First-principles data

When a hexagonal GaS(0001)/cubic BeSe(111)A junction is calculated with r2SCAN+rVV10 with HSE06 band edges, the valence-band edge of GaS above that of BeSe is -1.36 eV and the conduction-band edge of GaS above that of BeSe is -2.42 eV.

We ran r2SCAN+rVV10 with HSE06 band edges on R-3m SmSI(0001) on P42/mnm TiO2(101) (remark: 4f levels left out) and found that its valence-band edge of SmSI above that of TiO₂ is 0.768 eV and its conduction-band edge of SmSI above that of TiO₂ is 0.570 eV.

When an orthorhombic NaMgF₃(010)/orthorhombic SrBi₂Ta₂O₉(100) junction is calculated with r2SCAN+rVV10 with HSE06 band edges, the valence-band edge of NaMgF₃ above that of SrBi₂Ta₂O₉ is -2.03 eV and the conduction-band edge of NaMgF₃ above that of SrBi₂Ta₂O₉ is 3.84 eV.

When Pnnm RuP2(101) on P4/nmm BaZrN2(001) is calculated with r2SCAN+rVV10 with HSE06 band edges, the valence-band edge of RuP₂ above that of BaZrN₂ is -0.243 eV and the conduction-band edge of RuP₂ above that of BaZrN₂ is -1.18 eV.

We ran r2SCAN+rVV10 with HSE06 band edges on F-43m ScPtSb(100) on P4/nmm AgLaOS(001) and found that its valence-band edge of ScPtSb above that of AgLaOS is 1.68 eV and its conduction-band edge of ScPtSb above that of AgLaOS is 0.0597 eV.

We ran r2SCAN+rVV10 with HSE06 band edges on a trigonal MgCl₂(0001)/tetragonal AlInP₂(100) [zincblende (110)] junction and found that its valence-band edge of MgCl₂ above that of AlInP₂ is -3.29 eV and its conduction-band edge of MgCl₂ above that of AlInP₂ is 1.53 eV.

We ran r2SCAN+rVV10 with HSE06 band edges on an orthorhombic YF₃(101)/monoclinic LaNbO₄(221̄) junction and found that its valence-band edge of YF₃ above that of LaNbO₄ is -2.90 eV and its conduction-band edge of YF₃ above that of LaNbO₄ is 2.15 eV.

We ran r2SCAN+rVV10 with HSE06 band edges on a cubic Xe(100)/tetragonal K₂PtCl₄(001) junction and found that its valence-band edge of Xe above that of K₂PtCl₄ is -3.40 eV and its conduction-band edge of Xe above that of K₂PtCl₄ is 0.498 eV.